DFT results

At the r2SCAN+rVV10//rev-vdW-DF2 level, the reaction AlH2I* → AlH2* + I* on Al-terminated D023-ZrAl3(110) (remark: the same calculation in rev-vdW-DF2 missed its lab check) shows an activation energy from the adsorbed reactant of 0.19 eV and an apparent activation barrier, referenced to the gas-phase reactant of -2.36 eV.
At the ωB97M-V/C-PCM//B3LYP-D4 level, hydrolytic cleavage of the germanium–silicon bond of the SiGe model compound Ge(SiH$_3$)(OH)F-SiH$_3$ by H2O in an aqueous medium (microsolvated by 3 additional waters, in pure water, associative channel) (remark: this method missed its lab check; the change with temperature is unreliable; ωB97M-V's barriers for Ge and SiGe are far above those from measured etch rates) shows a log10(k$_{Eyring}$/s⁻¹) per bond at 80 °C in pure water of -13.5 and a log10(k$_{Eyring}$/s⁻¹) per bond at 160 °C in pure water of -10.1.
According to harmonic transition-state theory on optB88-vdW//rev-vdW-DF2, the SiHCl$_3$* → SiHCl$_2$* + Cl* elementary reaction on Si-terminated ZrSi$_2$ ((021) facet, axes c < a < b) (remark: the same calculation in rev-vdW-DF2 missed its lab check on barriers; the saddle is mainly another motion than the bond's breaking) has a log10(k$_f$/s⁻¹) at 200 °C of 8.4, a log10(k$_f$/s⁻¹) at 300 °C of 9.1, a log10(k$_f$/s⁻¹) at 400 °C of 9.5, a log10 of the reverse rate coefficient in s⁻¹ per surface site at 300 °C, for unit coverages of the reacting species of -3.3 and a log10 of the fraction of gas-phase collisions with the surface that lead to reaction at 300 °C of -3.1.
At the r2SCAN+rVV10 level, the band of the C-C stretch of CH3 bonded to C (2 modes per cell) at the reacting site after the step ZnEt2 → ZnEt* + Et* on bare (110)-oriented Mo (supercell cross-section 1.1 nm²) (remark: not checked against measurements; the product may have lower forms) shows an integrated IR absorption intensity per cell, polarised along the surface normal of 0.4 km/mol.
At the LAK on r2SCAN geometries level, an O atom (bonded to 3 Ga; to 4 Ga without the defect; 2.08 Å from the defect) at an O vacancy (charge 0; the missing O was bonded to 3 Ga; nearest metals Ga at 1.7 Å, Ga at 2.2 Å, Ga at 2.2 Å, Ga at 3.4 Å and Ga at 3.5 Å) in a-InGaO (In:Ga = 1:5) (remark: such values missed their lab check; a learned potential made the glass; includes a lasting rearrangement of the glass) shows a nuclear quadrupole coupling constant C_Q of ¹⁷O of 5.07 MHz.
At the r2SCAN+rVV10 level, an adsorbed Co monomer on a pseudomorphic Ag double layer on Ru(0001) (remark: this method missed its lab check on metal adatoms; a lower site may have been missed; the added element's arrangement is assumed; one such structure, met by chance) shows an E$_{ad}$ from the free atom, after surface incorporation or rearrangement of -3.328 eV.
According to optB88-vdW//rev-vdW-DF2, N$_2$H$_4$ adsorbed on Ir(111) already carrying 7.8 CO adsorbates per square nanometre (cell cross-section 1.03 nm^2) (remark: the same calculation in rev-vdW-DF2 missed its lab check on clean surfaces; the layer rearranges into a higher form than its reference, and a lower one may exist) has an adsorbate binding energy (negative = attractive) of -1.36 eV and a shift in adsorption energy vs. the clean surface (positive if weaker) of 0.29 eV.
At the transition-state theory on ωB97M-V//r2SCAN+rVV10 level, the reaction CoCp(CO)2 → Co(C5H5)(CO)* + CO (neutral ligand's displacement) on SiO$_2$(101) surface (α-cristobalite) bearing 4.9 OH/nm² as single silanols (periodic surface cell, 1.63 nm²) (remark: not checked against measurements) shows a log10 k$_{ads}$→TS (k in s⁻¹) at 300 °C of -1.1 and a log10 k$_{ads}$→TS (k in s⁻¹) at 400 °C of 1.1.
At the DD-RSH-CAM level, a Rh-on-Mg substitution in MgAl$_2$O$_4$ spinel (remark: less sure for a partly filled d or f shell; the host's gap may be too wide) shows an E(+3/+2) - E$_{VBM}$ of 1.60 eV, an E$_{CBM}$ - E(+3/+2) of 7.63 eV, an E(+2/+1) - E$_{VBM}$ of 2.14 eV, an E$_{CBM}$ - E(+2/+1) of 7.09 eV, an E(+1/0) - E$_{VBM}$ of 3.05 eV and an E$_{CBM}$ - E(+1/0) of 6.18 eV.
At the harmonic transition-state theory on RPBE//rev-vdW-DF2 level, the elementary step Al(CH$_3$)$_2$Cl* → Al(CH$_3$)$_2$* + Cl* over Al/Ir-terminated IrAl(110) with 3.9 Al adatoms per nm² (cell cross-section 1.02 nm^2) (remark: it may split as it lands; may be too fast, as any rise to the separated fragments isn't counted) shows a log10(k$_f$/s⁻¹) at 200 °C of 10.4, a log10(k$_f$/s⁻¹) at 300 °C of 10.9 and a log10(k$_f$/s⁻¹) at 400 °C of 11.3.
According to PBEsol on HSE06 geometries, a Ti-on-Zr substitution complexed with an O vacancy defect in monoclinic ZrO$_2$ (q = -1, S = 1/2, 3-fold coordinated O site with a mean Zr–O distance of 2.09 Å, approximate C1 symmetry) has a spin population summed over all O atoms of 0.12 electrons, a spin population summed over all Ti atoms of 0.84 electrons and a spin population summed over all Zr atoms of 0.04 electrons.
According to RPBE on r2SCAN geometries, Zr diffusion by exchange with a vacancy in Ti$_3$SiC$_2$ (P6$_3$/mmc) (substituting for Si, as a complex with a vacant Si site) (remark: not checked against measurements; activation energies built on it missed their lab check) has an in-plane migration barrier, (001) plane of 0.98 eV and an E$_{saddle}$,max (solute hops) − E$_{min}$ (solute–vacancy pair) of 0.98 eV.